Computed values

[PBEsol] tetragonal tungsten trioxide (100) (#130), 5.3 Å thick film: surface formation energy = 0.9 J/m²
[PBEsol] Cu2SnBi (11-20) (#187), 6.4 Å thick film: surface formation energy = 0.8 J/m²
[r²SCAN+rVV10] FeSi-type rhenium monosilicide (001), 4.8 Å thick film (remark: doubtful: it includes the strain energy of another functional's geometry): surface formation energy = 2.3 J/m²
[PBE+D3(BJ)] beta-copper(I) chloride (11-20), 9.3 Å thick film (remark: doubtful: it includes the strain energy of another functional's geometry): surface formation energy = 0.2 J/m²
[PBE] CdHg2ZnS4 (010) (#8), 6.2 Å thick film: surface formation energy = 0.3 J/m²
[PBEsol] dizirconium silicide (101) (#140), 4.1 Å thick film: surface formation energy = 2.2 J/m²
[MACE-MPA-0 (machine-learned potential)] δ′-niobium nitride (10-10) (#194), 10.3 Å thick film: surface formation energy = 1.7 J/m²
[r2SCAN] L12 Pd3Fe (111), 6.6 Å thick film (remark: doubtful: it includes the strain energy of another functional's geometry): surface formation energy = 1.6 J/m²
[LDA] MgCdZn2O4 (11-20) (#156), 4.9 Å thick film: surface formation energy = 1.2 J/m²
[PBEsol] HZO (010) (#59), 7.1 Å thick film: surface formation energy = 1.1 J/m²
[PBEsol] vanadium dioxide(R), (001) face, 7.0 Å thick film: surface formation energy = 1.4 J/m²
[LDA] CrWB2 (Amm2), (010) surface, 7.6 Å film (remark: doubtful): surface formation energy = 4.4 J/m²